First-principles data

Task: estimate the HSE06 on r2SCAN geometries result for an O vacancy (charge +1; the missing O was bonded to 3 In; nearest metals In at 1.8 Å, In at 2.3 Å, In at 2.4 Å, Ga at 2.9 Å and Ga at 3.5 Å) in amorphous InGaZnO4 (cooled at 3 K/ps) (remark: not checked against measurements; a learned potential made the glass; it may ionize in a larger cell; this form is never the stable one in HSE06).
Answer: standard deviation σ of the entire In, Ga and H hyperfine pattern in ESR 484.2 mT, root-mean-square width of the entire electron spin resonance spectrum arising from indium, gallium and hydrogen hyperfine interactions (neglecting the nucleus that broadens it most) 44.4 mT and spin PR (fraction of the ~170-atom supercell) 0.039